First-principles data

Q: What does rev-vdW-DF2 give for the band of the Si-O stretch of OH bonded to Si (mixed with the motion of the slab's own bonds; 3 modes per cell) at the reacting site after the step O-H* + HfBr4 → O-HfBr3* + HBr on Q³ α-cristobalite SiO2(101) surface (4.9 SiOH nm⁻²) (supercell cross-section 1.6 nm²) (remark: not checked against measurements; the product may have lower forms)?
A: The infrared intensity I⊥ (per cell, field perpendicular to the surface plane) is 31 km/mol.

Q: What does DFT-PBEsol give for the band of the antisymmetric C-H stretch of CH2 bonded to two C (one mode per cell) at the reacting site after the step Si-H* + Ru(EtCp)(dmpd) → Si-Ru(EtCp)* + Hdmpd (dmpd = 2,4-dimethylpentadienyl) on H-saturated Si(100)-2×1 (two H per dimer, one on each Si) (supercell cross-section 1.2 nm²) (remark: not checked against measurements; the product may have lower forms; rough, from few k-points)?
A: The integrated IR absorption intensity per cell, summed over both in-plane polarisations is 8.2 km/mol.